Calculations on TiNbC2 (space group R-3m) with r²SCAN yield a resistivity from phonons at 300 K (in the basal plane) of 19.59 μΩ cm, a resistivity from phonons at 300 K (along c) of 18.60 μΩ cm, an electron-phonon coupling constant λ of 0.585 and an electrons' mean free path at 300 K of 5.372 nm.